Computed values

HSE06 gives a pair made of Be on the Si site and Sc on the Si site in 4H-carborundum (polytype: 4H, defect charge: -2, total spin: 1/2, sites: hexagonal Si and quasi-cubic Si, approx. defect point group: Cs) a N↑ − N↓ summed over all Be atoms of 0.01 electrons, a N↑ − N↓ summed over all C atoms of 0.85 electrons, a N↑ − N↓ summed over all Sc atoms of 0.10 electrons and a N↑ − N↓ summed over all Si atoms of 0.04 electrons. PBEsol ΔSCF on r2SCAN geometries predicts that a pair made of Te on the As site and a missing As atom in gallium(III) arsenide (charge +2, atom: As with 4 Ga at 2.40 to 2.49 Å, 4.0 Å from the defect) (remark: such values missed their lab check; one k-point can split like atoms by about 0.3 eV) has a ΔEB(As 3d) relative to the perfect crystal of 0.57 eV.